Calculated properties

| crystal | space group | system | theory | remark | result |
|---|---|---|---|---|---|
| α-Al2O3 | - | Hf at an interstitial site, in the lowest form on its migration path | r2SCAN meta-GGA | not checked against measurements | relaxation volume (charge +2, Fermi level at the valence band top) 28.5 Å³; relaxation volume (charge +2, Fermi level at the conduction band bottom) 44.4 Å³ |
| monoclinic HfO2 | #14 | In–Ti complex (In_Hf–Ti_Hf), in its lowest form at each charge | r2SCAN meta-GGA | the pair may not be bound; not checked against measurements | relaxation volume (charge -3, Fermi level at the valence band top) 9.6 Å³; relaxation volume (charge -3, Fermi level at the conduction band bottom) 7.0 Å³ |
| Ni | - | Zr-vacancy complex (Zr_Ni–Va_Ni), in the lowest form on its migration path | GGA-PBEsol | the same calculation in RPBE missed its lab check | relaxation volume 4.5 Å³ |
| ZrB2 | #191 | Cl at an interstitial site, most stable site, Cl next to 2 B | r2SCAN meta-GGA | rough, from a coarse k-mesh | relaxation volume 24.0 Å³ |
| 4H-SiC | P63mc | P on Si's site next to a vacancy of Si, in its lowest form at each charge | HSE06 hybrid DFT | the spin is unsure; not checked against measurements | relaxation volume (charge 0) -0.3 Å³; slope of the formation energy with tensile biaxial strain in the (001) plane (charge 0) 15 meV/%; slope of the formation energy with tensile strain under uniaxial stress along [100] (charge 0, minimum over orientations) 1 meV/%; slope of the formation energy with tensile strain under uniaxial stress along [100] (charge 0, maximum over orientations) 8 meV/% |
| cubic Y2O3 | - | substitutional vanadium on the Y site, in its lowest form at each charge | r2SCAN meta-GGA | not checked against measurements | relaxation volume (charge +1, Fermi level at the valence band top) -14.4 Å³; relaxation volume (charge +1, Fermi level at the conduction band bottom) -10.1 Å³ |
| NiSi | #62 | bound I–vacancy pair, with the vacancy on the Ni site,, I next to 5 Ni and 4 Si, one Si atom moved from its own site to a site of Ni | r2SCAN meta-GGA | rough, from a coarse k-mesh | relaxation volume 20.8 Å³ |
| InP | - | Cd–Se complex (Cd_In–Se_P), in its lowest form at each charge | r2SCAN meta-GGA | - | relaxation volume (charge 0) 6.4 Å³; slope of the formation energy with tensile biaxial strain in the (001) plane (charge 0) -25 meV/%; slope of the formation energy with tensile strain under uniaxial stress along [110] (charge 0, minimum over orientations) -14 meV/%; slope of the formation energy with tensile strain under uniaxial stress along [110] (charge 0, maximum over orientations) -11 meV/% |
| bixbyite In2O3 | #206 | N–W complex (N_O–W_In), in its lowest form at each charge | HSE06 hybrid DFT | not checked against measurements | relaxation volume (charge +2, Fermi level at the valence band top) -1.5 Å³; relaxation volume (charge +2, Fermi level at the conduction band bottom) 10.4 Å³; slope of the formation energy with tensile biaxial strain in the (001) plane (charge +2, Fermi level at the valence band top, minimum over orientations) 3 meV/%; slope of the formation energy with tensile biaxial strain in the (001) plane (charge +2, Fermi level at the valence band top, maximum over orientations) 26 meV/%; slope of the formation energy with tensile strain under uniaxial stress along [110] (charge +2, Fermi level at the valence band top, minimum over orientations) -17 meV/%; slope of the formation energy with tensile strain under uniaxial stress along [110] (charge +2, Fermi level at the valence band top, maximum over orientations) 19 meV/% |
| V2N | P-31m | interstitial C, most stable site, C next to 6 V and 1 N, host N displaced off the lattice sites | r2SCAN meta-GGA | rough, from a coarse k-mesh | relaxation volume 4.8 Å³ |
| HfZrO4 | Pc | N on O's site next to Y on Zr's site, an ordered alloy, in its lowest form at each charge | r2SCAN meta-GGA | not checked against measurements | relaxation volume (charge 0) 10.0 Å³; slope of the formation energy with tensile biaxial strain in the (001) plane (charge 0) -136 meV/%; slope of the formation energy with tensile strain under uniaxial stress along [100] (charge 0) 42 meV/% |
| Al3Ni2 | #164 | I at an interstitial site, most stable site, I takes a site of Al and pushes that atom out, I next to 6 Ni and 6 Al, host Al displaced off the lattice sites | r2SCAN meta-GGA | rough, from a coarse k-mesh | relaxation volume 19.1 Å³ |